β-Si3N4 [P63/m], P on N's site, on the N site with 3 Si neighbours at a mean 1.74 Å, net spin 1 μB at charge -1 and 0 μB at charge -2, in a metastable form at charge -1 | r²SCAN (remark: one charge is never the lowest (negative U)) | mass-weighted lattice relaxation ΔQ between the -1 and -2 charge states 2.05 amu^½ Å | peak atomic displacement for the -1/-2 charge-state pair 0.33 Å
c-Si, substitutional tantalum (Ta_{Si}), net spin 0 μB at charge +1 and 1 μB at charge 0 | HSE | mass-weighted lattice relaxation ΔQ between the +1 and 0 charge states 11.85 amu^½ Å | peak atomic displacement for the +1/0 charge-state pair 0.80 Å